formula & symmetry & case & method & result \\
\hline
AlCuS$_{4}$Sn & Imma, no. 74 & - & MPB, on r2SCAN with the gap of HSE06 & minimum pitch between two waveguides at 1550 nm 1350 nm \\
MnRhSi & Pnma & - & r2SCAN meta-GGA & atomic volume 13.9 A^3/atom \\
AsMn$_{3}$ & Cmcm, no. 63 & double counting: fixed, bands: r2scan, kelvin: 600 & r2SCAN+DMFT at 600 K with a fixed double counting & resistivity change with the assumed scattering rate scaled by 0.1 0.00 %; DMFT-calculated S²/ρ in the PM phase at 600 K 0.0 μW/(cm K²); electronic thermal conductivity κ$_{e}$ in the paramagnetic state at 600 K from DMFT 7.7 W/m-K \\
beta-AgO$_{3}$V & Cm, no. 8 & - & HSE06 hybrid DFT & ΔH$_{f}$ -1.72 eV per atom \\
Sc4C2As & Cmcm & wavelength: 633, thickness: 10 & DFT (PBEsol) & b* (yellowness/blueness) 1; chroma in the L*a*b* color space 1; solar absorptance of a flat surface 57 %; daylight transmittance at a film thickness of 10 nm 31 %; spectral bandwidth of optical hyperbolicity 0.00 eV; variation of reflectance R with polarisation at 633 nm 4 points \\
Co$_{2}$Fe & P4/mmm, no. 123 & (103) face & r2SCAN meta-GGA & work function φ 4.84 eV \\
Bi$_{2}$BrS$_{4}$Sc & C2/m, no. 12 & (20-3) face & r2SCAN+rVV10 & specific surface energy 0.34 J/m2 \\
ordered Hg$_{0.25}$Cd$_{0.75}$S & Pmn2$_{1}$, no. 31 & - & AMSET without the carriers' screening of phonons (r2SCAN's bands fitted to HSE06's, with spin-orbit coupling) & relative contribution of polar optical phonons to hole scattering in the pure crystal at 600 K 95 %; best-to-worst-axis S²σ ratio at 600 K from AMSET, at the hole concentration that maximises the best-axis S²σ 1.2; AMSET best-axis power factor S²σ at optimal hole doping at 600 K 10.5 μW/(cm K²); p-type conductivity at p = 10¹⁹ cm⁻³ and 600 K (AMSET) 7 S/cm; μ$_{h}$ (p = 10¹⁹ cm⁻³, 600 K, AMSET) 5 cm² V⁻¹ s⁻¹ \\
F$_{3}$In & R-3c, no. 167 & - & r2SCAN meta-GGA & elastic shear modulus 22 GPa; modulus of elasticity in tension 49 GPa \\
Ag$_{3}$GeS$_{4}$ & I-42m, no. 121 & - & r2SCAN meta-GGA & atomic volume 22.4 A^3/atom \\
Al$_{4}$PdTi$_{3}$ & P4/mmm, no. 123 & (110) face & r2SCAN meta-GGA & work function φ 4.31 eV \\
Al$_{5}$O$_{12}$Sc$_{3}$ & Ia-3d, no. 230 & - & r2SCAN, of the electrons alone, at long wavelengths & Δn 0.000; refraction index 1.924 \\